Computed values

At the r²SCAN+rVV10 level, CoNiCuAl₂ [No. 156] shows an electronic density of states near the Fermi level (within about 0.4 eV) of 0.572 states/eV per atom.
According to r²SCAN, TiCo₃Al₂ [No. 65] has an electronic density of states near the Fermi level (within about 0.4 eV) of 0.370 states/eV per atom, a spin polarization near the Fermi level of 56.29 % and a largest local spin magnetic moment μ_spin of 0.677 Bohr magnetons.
At the HSE level, Ca2AlO4 [I4/mmm] shows an electronic density of states near the Fermi level (within about 0.4 eV) of 0.556 states/eV per atom.
According to GGA-PBEsol, Ge replacing Al in ScPtGaAl [No. 36] (1 of 8 replaced) has an electronic density of states near the Fermi level (within about 0.4 eV) of 0.361 states/eV per atom.
At the HSE level, Ir replacing Al (site 2 of 3) in MoAl₅ [No. 182] (1 of 40 replaced) shows an electronic density of states near the Fermi level (within about 0.4 eV) of 0.237 states/eV per atom.
According to rev-vdW-DF2+U, La replacing Ca in BaCaCuBiO₅ [No. 99] (1 of 4 replaced) has an electronic density of states near the Fermi level (within about 0.4 eV) of 0.278 states/eV per atom, a spin polarization near the Fermi level of 4.47 %, a M_tot per cell of 0.116 Bohr magnetons and a largest local spin magnetic moment μ_spin of 0.071 Bohr magnetons.
According to GGA-PBEsol, B replacing C (site 6 of 6) in ordered SnSi₂.₅Ge₀.₅C₃ [No. 160] (dopant: B, 16.7%) has an electronic density of states near the Fermi level (within about 0.4 eV) of 0.140 states/eV per atom.
According to r²SCAN-L, neutral interstitial O in Ti₆Ir₇Al₁₆ [No. 225] (periodic cell with 29 atoms) (remark: doubtful) has an electronic density of states near the Fermi level (within about 0.4 eV) of 0.475 states/eV per atom.
At the HSEsol level, neutral interstitial C in Ta₂NbWCo₈ [No. 156] (periodic cell with 36 atoms) shows an electronic density of states near the Fermi level (within about 0.4 eV) of 0.454 states/eV per atom, a spin polarization near the Fermi level of 9.69 %, a M_tot per cell of 50.58 Bohr magnetons and a largest local spin magnetic moment μ_spin of 2.183 Bohr magnetons.
According to GGA-PBEsol, Au replacing Ni (site 1 of 3) in PuNi₃ [No. 166] (dopant: Au, 11.1%) has an electronic density of states near the Fermi level (within about 0.4 eV) of 2.121 states/eV per atom, a spin polarization near the Fermi level of 70.85 %, a M_tot per cell of 14.41 Bohr magnetons and a largest local spin magnetic moment μ_spin of 4.618 Bohr magnetons.
According to r²SCAN+rVV10, neutral interstitial O in Ti₂Pt [No. 139] (periodic cell with 27 atoms) has an electronic density of states near the Fermi level (within about 0.4 eV) of 0.643 states/eV per atom.
At the DFT-LDA level, a neutral missing Ge atom (site 2 of 3) in Ca₂Ir₃AuGe₄ [No. 115] (periodic cell with 40 atoms) shows an electronic density of states near the Fermi level (within about 0.4 eV) of 0.567 states/eV per atom.
At the HSE level, a neutral missing Rh atom in Rh₂Pd [No. 164] (periodic cell with 27 atoms) shows an electronic density of states near the Fermi level (within about 0.4 eV) of 1.032 states/eV per atom.
According to r²SCAN, ordered NbWS₂.₅Se₁.₅ [No. 8] has an electronic density of states near the Fermi level (within about 0.4 eV) of 0.362 states/eV per atom.
According to AM05, neutral antisite Cu on the Si sublattice in Cu₂SiTe₃ [No. 8] (periodic cell with 30 atoms) has an electronic density of states near the Fermi level (within about 0.4 eV) of 0.338 states/eV per atom.
According to optPBE-vdW, Se substituting for P (5-fold site) in Ca2Ni4ZnP3 [C222] (1 in 9) has an electronic density of states near the Fermi level (within about 0.4 eV) of 0.512 states/eV per atom.